Calculated properties

Q: What does r²SCAN+rVV10 give for the etch step NF3(g) → F (on 1 Ga) + NF2 (on 1 Sb) (NF3 breaking its N-F bond) on unpassivated GaSb(110) surface (1.58 nm² surface cell) (remark: charges from the smooth valence density)?
A: The total Bader charge of the atoms that came from the gas (at the transition state) is -0.15 e and the total Bader charge of the atoms that came from the gas (with the products adsorbed) is -1.26 e.

Task: estimate the r²SCAN+rVV10 result for the etch step (*O)3SiCl + HF(g) → (*O)2SiClF + *OH (HF breaking the Si-O back bond) on α-cristobalite SiO2(101) surface with a coverage of 4.9 Cl/nm² (1.63 nm² surface cell) (remark: charges from the smooth valence density).
Answer: total Bader charge of the atoms that came from the gas (at the transition state) -0.10 e and total Bader charge of the atoms that came from the gas (with the products adsorbed) -0.15 e

Task: estimate the r²SCAN+rVV10 result for the reaction AlCl3 → AlCl2* + Cl* (dissociative adsorption) on bare wurtzite ZnO(10-10) (1.34 nm² cell) (remark: charges from the smooth valence density).
Answer: total Bader charge of the atoms that came from the gas (at the transition state) 0.27 e and total Bader charge of the atoms that came from the gas (with the products adsorbed) 0.29 e

Q: What does r²SCAN+rVV10 give for the reaction AsH3(g) → AsH2* + H* (dissociative adsorption; AsH2 goes to the Al atom and H to the N atom) at two bonded surface atoms (bare Al and bare N) on adsorbate-free AlN(11-20) (1.07 nm² supercell) (remark: charges from the smooth valence density)?
A: The total Bader charge of the atoms that came from the gas (at the transition state) is -0.21 e and the total Bader charge of the atoms that came from the gas (with the products adsorbed) is -0.28 e.

Q: What does r²SCAN+rVV10 give for the reaction SiH(NMe2)3 → SiH(NMe2)2* + NMe2* (dissociative adsorption) on bare ZrO2(-111) (monoclinic) (1.33 nm² supercell) (remark: charges from the smooth valence density)?
A: The total Bader charge of the atoms that came from the gas (with the products adsorbed) is 0.27 e.

Task: estimate the r²SCAN+rVV10 result for the etch step HF(g) → F (on 1 Ga) + H (on 1 As) (HF splitting its H-F bond, starting over Ga and As) on unpassivated In0.5Ga0.5As(110) surface (1.46 nm² surface cell) (remark: the alloy is an ordered stand-in; charges from the smooth valence density).
Answer: total Bader charge of the atoms that came from the gas (at the transition state) -0.42 e and total Bader charge of the atoms that came from the gas (with the products adsorbed) -0.91 e

Q: What does r²SCAN+rVV10 give for the reaction In(CH3)3(g) → In(CH3)2* + CH3* (dissociative adsorption; In(CH3)2 goes to the P atom and CH3 to the In atom) at two bonded surface atoms (bare In and bare P) on adsorbate-free InP(110) (1.47 nm² supercell) (remark: other bonds change too; charges from the smooth valence density)?
A: The total Bader charge of the atoms that came from the gas (at the transition state) is -0.04 e.

Task: estimate the r²SCAN+rVV10 result for the etch step *GaCl2 + HCl(g) → *GaCl2-Cl + H (on 1 As), where Cl is shared with Ga (HCl splitting its H-Cl bond; once the site has reacted with 2 HCl) on bare GaAs(110) (1.35 nm² cell) (remark: charges from the smooth valence density).
Answer: total Bader charge of the atoms that came from the gas (with the products adsorbed) -0.78 e